Computed values

We ran DFT-LDA on ordered NbW₀.₅Mo₀.₅ (space group P2/m) (under biaxial strain of -2.4% in the (100) plane) and found that its lattice constant a is 2.840 Å, its lattice constant b is 4.372 Å, its lattice constant c is 5.139 Å, its density is 12.30 g/cm³, its mean distance to the nearest neighbour is 2.691 Å and its shortest distance from W to its first shell of neighbours is 2.697 Å.
We ran r2SCAN+rVV10 on Ti₄PtNi₃Si₄ (space group Pm) (remark: doubtful: it includes the strain energy of another functional's geometry) and found that its formation energy is -0.9 eV per atom.
We ran PET-OMat-S (machine-learned potential) on Ba2Pd4PGe3 (space group P4mm) and found that its shear modulus (Hill average) is 34.54 GPa, its Young's modulus (Hill average) is 89.08 GPa, its elastic constant C11 is 117.2 GPa, its elastic constant C12 is 36.59 GPa, its elastic constant C13 is 54.41 GPa and its elastic constant C33 is 109.6 GPa.
When cubic cesium zirconium iodide is calculated with GGA-PBE, the shear modulus (Hill average) is 4.05 GPa, the Young's modulus (Hill average) is 10.34 GPa, the elastic constant C11 is 11.44 GPa, the elastic constant C12 is 5.79 GPa and the elastic constant C44 is 5.16 GPa.
We ran HSE06@PBE on ordered In₀.₂₅Ga₀.₂₅Al₀.₅N (space group Pm) (under biaxial strain of +2.25% in the (010) plane) and found that its calculated band gap is 2.5 eV.
We ran HSE06 hybrid DFT on Li2SbNbO6 (space group R-3) and found that its calculated band gap is 4.2 eV.
We ran GGA-PBEsol on an isolated sheet of ordered W₀.₅Mo₀.₅Se₂ and found that its electron affinity is 3.7 eV.
We ran GGA-PBE on FePtGe₂ (space group P2₁) and found that its formation energy is -0.1 eV per atom.